DFT results

Crystal & Space group & Functional & Incompressibility [GPa] \\
\hline
hafnium phosphide Hf7P3 & P6_3mc, No. 186 & PET-OMat-S (machine-learned potential) & 135 \\